Computed values

At the vdW-DF2 level, tetragonal In2MgGeN4 (space group I-42m) shows an electron effective mass of 0.08 mₑ.

At the r²SCAN level, tetragonal ZnBa (space group P4/mmm) shows a density of states within about 0.4 eV of the Fermi energy of 0.812 states/eV per atom, a free-carrier plasma energy averaged over all directions of 4.950 eV, a basal-plane Drude plasma energy ħω_p of 4.959 eV, an unscreened plasma frequency along c of 4.932 eV, a mean ρ0 × λ over crystal directions of 13.62 10⁻¹⁶ Ω m² and a ρ0λ within the basal plane of 13.57 10⁻¹⁶ Ω m².

At the GGA-PBEsol level, tetragonal Zn2Au2LaB (space group P4/mmm) (in the LaRh2Zn2B lattice) shows a calculated band gap Eg of 0.0 eV.

At the rVV10 level, rhombohedral SnAs2Se2Te2 (space group R3m) shows a V/N of 28 Å³ per atom.

At the GGA-PBEsol level, RbCs5P2 (space group P3m1) shows a density of states within about 0.2 eV of the Fermi energy of 0.419 states/eV per atom, a polycrystalline shear modulus in the Voigt-Reuss-Hill approximation of 2.66 GPa, a Young's modulus E in the Hill approximation of 7.42 GPa, a stiffness matrix element C11 of 15.19 GPa, a stiffness matrix element C12 of 13.87 GPa and a stiffness matrix element C13 of 4.75 GPa.

According to AM05, monoclinic Mo3Zr3C4 (space group C2) has a calculated band gap Eg of 0.0 eV.

At the SevenNet-0 (machine-learned potential) level, HfSc3Ta4Ga4 (space group I4mm) (-1.5% uniaxial strain along [100]) shows a V/N of 19 Å³ per atom.

According to r²SCAN, orthorhombic Hg3Se2Te (space group Imm2) has a V/N of 31 Å³ per atom.

According to LDA, orthorhombic MnSr2O3 (space group Immm) (-1% strain applied along the [010] axis) has a magnetic moment per atom of 0.6 μB/atom.

According to GGA-PBEsol, orthorhombic Sn3SrSe4 (space group Cmmm) (remark: without LO-TO splitting) has a top zone-centre optical mode of 153 cm^-1.

At the rVV10 level, monoclinic CuBrCl (space group P2/m) shows a unit cell dimension a of 6.784 Å, a cell parameter along the b axis of 3.436 Å, a c-axis length of 6.848 Å, a density of 4.183 g/cc, an average distance from each atom to its closest neighbor of 2.382 Å and an average distance between Cu and its 4 nearest neighbours of 2.382 Å.

At the GGA-PBEsol level, SrMgSn (space group Pnma) shows an incompressibility of 40 GPa.

According to GGA-PBEsol, SrTaN2 (space group R-3m) has a calculated band gap Eg of 0.0 eV.

According to HSE, tetragonal Ga2MgGe (space group P4/mmm) has a V/N of 18 Å³ per atom.

At the GGA-PBEsol level, tetragonal AgLi2SO4F (space group P-42m) shows a hole conductivity effective mass (directional harmonic mean) of 1.373 mₑ and a maximum zone-centre phonon frequency ω_max of the modelled cell of 1080 cm^-1.

According to r²SCAN, monoclinic GaIn2NaI4 (space group P2/m) (+1.5% strain applied along the [001] axis) (remark: without LO-TO splitting) has a top zone-centre optical mode of 125 cm^-1.

At the LDA level, trigonal SnGe3C2 (space group P3m1) (under 7.5 GPa pressure) shows a density of states within about 0.2 eV of the Fermi energy of 0.195 states/eV per atom.

According to rigid-ion Morse (force field), trigonal ZnMg3Ge2O8 (space group P-3m1) has a V/N of 11 Å³ per atom.

At the HSE level, rhombohedral RhKTe2 (space group R-3m) shows a V/N of 28 Å³ per atom.

According to GGA-PBEsol, Ba2AuSb (space group Fm-3m) has a V/N of 33 Å³ per atom.

At the LDA level, PdPtGe (space group F-43m) shows a formation energy from the elements of -0.4 eV atom⁻¹.

According to r²SCAN, tetragonal BeMgGe2As4 (space group I-4) has a V/N of 22 Å³ per atom.

At the HSE level, tetragonal Sr4SbBiO (space group I4mm) shows a ΘD (elastic) of 237.6 K.

According to GGA-PBEsol, K2HfH6 (space group P-62m) (+0.5% biaxial strain in the (0001) plane) has a calculated band gap Eg of 3.7 eV.